First-principles data

At the r²SCAN+rVV10 level, K2B3ON3 [No. 150] shows a formation energy per atom of -1.3 eV/atom. At the GGA-PBE level, PdCdSb [F-43m] shows a ρ of 8.37 g/cm3, an energy above the lowest-energy combination of other phases of -23 meV atom⁻¹, an energy of cohesion of 2.73 eV/atom and a density of states at the Fermi energy of 0.36 per eV per atom. At the DFT code (PBEsol) level, HfO2: polar orthorhombic HfO2 with 4 C and 1 N added, and 3 O removed, in charge state +1, structure a8f32c shows an energy change from the start of -4.76 eV. At the r²SCAN level, Pb2PdF6 [No. 12] shows a net spin moment of 0.0 μB/atom. According to r²SCAN, the (100) facet of B4AsP3 [No. 215] has a γ_surf of 2.3 J/m². According to PBE barriers and bonds in kinetic Monte Carlo, Ag on Pd(100) at +2% strain, at 405 K and 100 ML/s has a log₁₀ of the island number density in cm⁻² of 12.88 and an exposed seed fraction at a nominal coverage of 1 ML of 6.03 %. According to r²SCAN+rVV10, SrBr2 [Pnma] has a formation energy per atom of -2.4 eV/atom. Experimentally, SrBr2 (P4/n) has a formation enthalpy of -716 kJ/mol (298 K). At the r²SCAN+rVV10 (on a learned potential's structures, which DFT didn't relax again where its forces were small, with any size correction from that potential's own relaxations) level, Ag4IBr3 [No. 221] (ion: Ag, by: vacancy, directions: 3) shows a migration barrier Em for 3D Ag diffusion by the vacancy mechanism of 0.20 eV. According to HSE, SrP2N4 [No. 4] has a calculated minimum vertical gap between the valence and conduction bands of 5.58 eV. At the r²SCAN level, Ti4GeN3 [No. 194] shows a formation energy per atom of -1.6 eV/atom. According to r²SCAN+rVV10, TlAlSi2As4 [No. 46] has a ρ of 4.43 g/cm3, an energy above the lowest-energy combination of other phases of 149 meV atom⁻¹ and an energy of cohesion of 3.57 eV/atom. At the r²SCAN level, RhCu2Be2 [No. 139] shows a formation energy per atom of -0.3 eV/atom. According to our DFT code (PBE), the Mo Σ5(310) STGB with B segregation has a grain-boundary energy γGB of -0.012 J/m², a ΔE_seg of the most weakly bound solute of -3.38 eV and a GB excess volume of 0.388 angstrom. According to r²SCAN, Cu: the Cu(100) surface with 1 Cu, 1 O and 1 H added, structure 47287d has an energy change from the start of -0.21 eV. According to GGA-PBEsol, the +0%-strained heterostructure on GaN with the barrier sequence (AlN)_13(GaN)_1, a top contact of HfN and In incorporated in channel plane 3 (remark: planes in order from the GaN) has a 2DEG density of 48.9 10¹²/cm², a barrier height (mean) of 1.20 eV, a minimum rumpling of a nitride plane of 0.55 angstrom, a depth of the two-dimensional electron system (2DES) of 5.38 angstrom and a subband spacing of 1.03 eV. At the rev-vdW-DF2 level, Pb6PtI14 [No. 2] shows a ρ of 6.10 g/cm3 and an energy above the lowest-energy combination of other phases of 39 meV atom⁻¹. According to VASP (PBEsol with hybrid band edges), Cu2O with 10^15 lithium dopant atoms per cubic centimetre, synthesized at 600 °C with the anion share set to 1 has a log10 of the compensating charge density in cm⁻³ of 18.15 and a supersaturation expressed as a chemical potential difference of -0.914 eV. At the VASP (PBEsol with hybrid band edges) level, a crystal of CuInSe2 grown at anion share 1, copper share 0.5 and a temperature of 450 °C, with lithium doping of 10^15.7 per cm³ shows a log₁₀(p/cm⁻³) of 16.21, an acceptor level EA of 0.0386 eV, a log10 of the compensating charge density in cm⁻³ of 20.3 and a supersaturation expressed as a chemical potential difference of -0.869 eV. At the DFT code (PBEsol) level, MoS2: monolayer MoS2 with 1 Cl, 1 N and 1 H added, and 1 S removed, structure f4a218 shows an energy change from the start of -5.43 eV. At the r²SCAN+rVV10 level, rorisite (calcium fluorochloride) [No. 129] shows a formation energy per atom of -3.6 eV/atom. At the r²SCAN level, KAg2SbS4 [I-42m] shows a ρ of 4.13 g/cm3, an energy above the lowest-energy combination of other phases of -1 meV atom⁻¹ and an energy of cohesion of 3.11 eV/atom. According to GGA-PBE, CsLaRu4P4 [No. 123] has a net spin moment of 0.0 μB/atom. At the VASP (PBEsol with hybrid band edges) level, WS2 with 17% WSe2, doped with 10^20.49 cm⁻³ Nb, grown at 1100 °C with anion share 0.9 (remark: an upper limit) shows a log10 of the compensating charge density in cm⁻³ of 12. According to r²SCAN+rVV10, tetragonal CsPb2Br5 [No. 140] has a ρ of 5.87 g/cm3, an energy above the lowest-energy combination of other phases of -17 meV atom⁻¹ and an energy of cohesion of 3.14 eV/atom.